Q: What does r2SCAN shifted to the HSE06 gap + SOC give for Sr2BiNbO6 in Pn-3?
A: The refractive index at long wavelengths is 2.27, the electronic permittivity is 5.16, the refractive index at 589 nm is 2.40, the onset of direct absorption at 1 per μm is 2.82 eV, the calculated onset above band gap is 0.12 eV and the onset of direct absorption at 10 per μm is 3.29 eV.

Task: estimate the r2SCAN shifted to the HSE06 gap result for magnesium niobium cobalt antimonide (MgNb₂Co₃Sb₃) in Cc, #9.
Answer: refractive index at long wavelengths 4.17, electronic permittivity 17.4, refractive index at 589 nm 5.90, birefringence at long wavelengths 0.019, birefringence at 589 nm 0.214 and onset of direct absorption at 1 per μm 1.72 eV

Q: What does r2SCAN shifted to the HSE06 gap give for potassium iridium oxide (K₃IrO₄) in I4/mmm, #139?
A: The refractive index at long wavelengths is 2.00, the electronic permittivity is 4.00, the refractive index at 589 nm is 2.09, the birefringence at long wavelengths is 0.507, the birefringence at 589 nm is 0.666 and the onset of direct absorption at 1 per μm is 2.01 eV.

Task: estimate the r2SCAN+rVV10 shifted to the HSE06 gap result for C₆H₅AgN₂O₂S in P2₁/c, #14.
Answer: refractive index at long wavelengths 1.94, electronic permittivity 3.78, refractive index at 589 nm 2.01, birefringence at long wavelengths 0.348, birefringence at 589 nm 0.395 and Abbe number 17

Task: estimate the r2SCAN+rVV10 shifted to the HSE06 gap result for C₅H₉N₉ in P2₁/m, #11.
Answer: refractive index at long wavelengths 1.73, electronic permittivity 3.00, refractive index at 589 nm 1.76, birefringence at long wavelengths 0.324, birefringence at 589 nm 0.355 and Abbe number 33

Q: What does r2SCAN shifted to the HSE06 gap give for triiron tetraselenide (Fe₃Se₄) in I4₁, #80?
A: The refractive index at long wavelengths is 3.17, the electronic permittivity is 10.1, the refractive index at 589 nm is 2.98, the birefringence at long wavelengths is 0.155, the birefringence at 589 nm is 0.451 and the onset of direct absorption at 1 per μm is 1.28 eV.

Q: What does r2SCAN+rVV10 shifted to the HSE06 gap give for potassium magnesium antimonide (KMgSb) in P4/nmm, #129?
A: The refractive index at long wavelengths is 2.69, the electronic permittivity is 7.22, the refractive index at 589 nm is 3.17, the birefringence at long wavelengths is 0.077, the birefringence at 589 nm is 0.218 and the onset of direct absorption at 1 per μm is 2.15 eV.

Q: What does r2SCAN+rVV10 shifted to the HSE06 gap give for H8 Mo1 N2 S4 in Pnma, #62?
A: The refractive index at long wavelengths is 2.34, the electronic permittivity is 5.49, the refractive index at 589 nm is 2.66, the birefringence at long wavelengths is 0.067, the birefringence at 589 nm is 0.129 and the onset of direct absorption at 1 per μm is 2.48 eV.

Q: What does r2SCAN+U+rVV10 shifted to the HSE06 gap give for C12H18Fe3N4O18 in P-1?
A: The refractive index at long wavelengths is 1.82, the electronic permittivity is 3.33, the refractive index at 589 nm is 1.59, the birefringence at long wavelengths is 0.477, the birefringence at 589 nm is 0.661 and the onset of direct absorption at 1 per μm is 1.56 eV.

Q: What does r2SCAN+U shifted to the HSE06 gap give for cobalt(II) niobate (CoNb₂O₆) in C2/m, #12?
A: The refractive index at long wavelengths is 2.37, the electronic permittivity is 5.60, the refractive index at 589 nm is 2.49, the birefringence at long wavelengths is 0.281, the birefringence at 589 nm is 0.328 and the Abbe number is 14.

Q: What does r2SCAN shifted to the HSE06 gap give for F1 Hg1 Na1 O4 S1 in C2/c, #15?
A: The refractive index at long wavelengths is 1.66, the electronic permittivity is 2.77, the refractive index at 589 nm is 1.69, the birefringence at long wavelengths is 0.067, the birefringence at 589 nm is 0.075 and the Abbe number is 40.

Q: What does r2SCAN shifted to the HSE06 gap give for Ag1 F1 S1 Sr1 in P4/nmm, #129?
A: The refractive index at long wavelengths is 2.20, the electronic permittivity is 4.83, the refractive index at 589 nm is 2.34, the birefringence at long wavelengths is 0.006, the birefringence at 589 nm is 0.050 and the onset of direct absorption at 1 per μm is 2.35 eV.